Calculated properties

We ran r2SCAN meta-GGA on Al (P4132) and found that its density of states within about 0.4 eV of the Fermi level is 0.366 states/eV per atom.
We ran r²SCAN+rVV10 on Ir3Co3Cr2 (Fmmm) (remark: doubtful) and found that its density of states within about 0.4 eV of the Fermi level is 0.798 states/eV per atom, its spin polarisation near the Fermi level is -52.61 % and its largest spin moment on one atom is 2.805 μB.
We ran HSEsol on neutral V_Ag (site 1 of 2) in AgBa2 (P31m) (27-atom cell) and found that its density of states within about 0.4 eV of the Fermi level is 0.932 states/eV per atom.
When neutral Ir_Sb in Ir2Y5Sb (Fmmm) (32-atom cell) is calculated with r2SCAN meta-GGA, the density of states within about 0.4 eV of the Fermi level is 0.802 states/eV per atom.
When Cd_Ga in GaAg3Au3 (P63/m) (1 in 4) is calculated with BEEF-vdW, the density of states within about 0.4 eV of the Fermi level is 0.294 states/eV per atom.
When Mn7AsP3 (P-6m2) is calculated with r2SCAN meta-GGA, the density of states within about 0.4 eV of the Fermi level is 0.516 states/eV per atom, the spin polarisation near the Fermi level is -18.78 %, the largest spin moment on one atom is 3.970 μB and the energy of mixing from Mn7P4 and Mn7As4 in the P-6m2 structure is 55.1 meV/atom.
We ran r2SCAN meta-GGA on Fe_Co in CuCo2Si2 (P4/mbm) (1 in 12) and found that its density of states within about 0.4 eV of the Fermi level is 0.336 states/eV per atom.
We ran HSE06 hybrid DFT on Al5CoY (P4/mmm) and found that its density of states within about 0.4 eV of the Fermi level is 0.235 states/eV per atom, its shear modulus (Hill average) is 79.30 GPa, its Young's modulus (Hill average) is 188.2 GPa, its elastic constant C11 is 217.5 GPa, its elastic constant C12 is 40.80 GPa and its elastic constant C13 is 40.18 GPa.
When InMg7 (P-6m2) is calculated with r2SCAN meta-GGA, the density of states within about 0.4 eV of the Fermi level is 0.388 states/eV per atom.
We ran r²SCAN+SOC on Pb_Si in Mn5Si3-type Y5Si3 (1 in 12) and found that its density of states within about 0.4 eV of the Fermi level is 0.564 states/eV per atom.
When neutral V_Co in Pt2CoZr (P4/mmm) (32-atom cell) is calculated with DFT (PBEsol), the density of states within about 0.4 eV of the Fermi level is 0.586 states/eV per atom, the spin polarisation near the Fermi level is -49.60 %, the net spin moment of the cell is 5.148 μB and the largest spin moment on one atom is 0.857 μB.
We ran DFT-LDA on AlNiY2 (P4/mmm) and found that its density of states within about 0.4 eV of the Fermi level is 0.656 states/eV per atom.
We ran HSE06 hybrid DFT on neutral Ni_Ti in Ni3TiSi4 (Pm) (32-atom cell) and found that its density of states within about 0.4 eV of the Fermi level is 0.332 states/eV per atom.
We ran r2SCAN meta-GGA on Mn_Rh (4-fold site) in Al4CuRh3La2 (P-4m2) (1 in 12) and found that its density of states within about 0.4 eV of the Fermi level is 0.676 states/eV per atom, its spin polarisation near the Fermi level is 2.06 %, its net spin moment of the cell is 3.577 μB and its largest spin moment on one atom is 3.877 μB.
When L12 Pt3Ag (Pm-3m) is calculated with vdW-DF-C09, the density of states within about 0.4 eV of the Fermi level is 0.882 states/eV per atom.
When Zr_Ti (15-fold site) in PtTi3O (I4/mcm) (4.17% Zr) is calculated with r2SCAN meta-GGA, the density of states within about 0.4 eV of the Fermi level is 0.900 states/eV per atom.
We ran r2SCAN meta-GGA on ScTi7In2C4P2 (Cm) (close pair) and found that its density of states within about 0.4 eV of the Fermi level is 0.476 states/eV per atom and its interaction energy of the pair (negative for attraction) is 0.211 eV.
We ran HSE06 hybrid DFT on Zr_Ca in In3RhCa2 (R-3m) (1 in 8) and found that its density of states within about 0.4 eV of the Fermi level is 0.409 states/eV per atom.
When SnAgF6 (P-1) is calculated with BEEF-vdW, the density of states within about 0.4 eV of the Fermi level is 0.464 states/eV per atom.
When neutral V_Ti (site 2 of 4) in Zn2NbTi9 (P4/mmm) (24-atom cell) is calculated with MVS (remark: doubtful: the average over energy may be far from the value at the Fermi level itself, and can even change the other way), the density of states within about 0.4 eV of the Fermi level is 1.250 states/eV per atom.
When Hf3Zr3NiSb2 (P31m) is calculated with r2SCAN meta-GGA, the density of states within about 0.4 eV of the Fermi level is 0.653 states/eV per atom.
We ran DFT-LDA on Hf3S3Se2Te (P3m1) (remark: doubtful) and found that its density of states within about 0.4 eV of the Fermi level is 0.188 states/eV per atom.
When Fe substituting for Ni in NiAgAl2 (P4/mmm) (1 in 8) is calculated with OFR2, the density of states within about 0.4 eV of the Fermi level is 0.293 states/eV per atom, the spin polarisation near the Fermi level is -2.56 % and the largest spin moment on one atom is 1.415 μB.
When Sb_Sn in SnPt6Zr (P4/mmm) (1 in 4) is calculated with DFT (PBEsol), the density of states within about 0.4 eV of the Fermi level is 0.332 states/eV per atom.
We ran r²SCAN+SOC on neutral C_i in SnAlS2 (R-3m) (28-atom cell) and found that its density of states within about 0.4 eV of the Fermi level is 0.127 states/eV per atom.
When Ga2Co2Y (Cmme) is calculated with DFT (PBEsol), the density of states within about 0.4 eV of the Fermi level is 0.747 states/eV per atom.
When neutral Te_i in AlNi6Te2 (Cm) (36-atom cell) is calculated with DFT-LDA, the density of states within about 0.4 eV of the Fermi level is 0.706 states/eV per atom.
We ran r2SCAN meta-GGA on neutral V_Nb (site 1 of 2) in TiNb2Hf2C5 (R3m) (40-atom cell) and found that its density of states within about 0.4 eV of the Fermi level is 0.269 states/eV per atom.
When F_O (site 4 of 8) in V2WNbO8 (Cm) (1 in 24) is calculated with DFT (PBEsol), the density of states within about 0.4 eV of the Fermi level is 0.441 states/eV per atom, the spin polarisation near the Fermi level is 59.24 %, the net spin moment of the cell is 14.43 μB and the largest spin moment on one atom is 1.566 μB.
We ran r²SCAN+D3(BJ) on Sn_Ti (site 3 of 4) in Ti4Hf3CN6 (R3m) (8.33% Sn) and found that its density of states within about 0.4 eV of the Fermi level is 0.345 states/eV per atom.
We ran HSE06 hybrid DFT on Al6AgNiRu2 (C2) and found that its density of states within about 0.4 eV of the Fermi level is 0.129 states/eV per atom.
We ran r²SCAN+D3(BJ) on a neutral Ti vacancy (site 1 of 3) in Ti2S3 (P-31c) (40-atom cell) and found that its density of states within about 0.4 eV of the Fermi level is 0.494 states/eV per atom.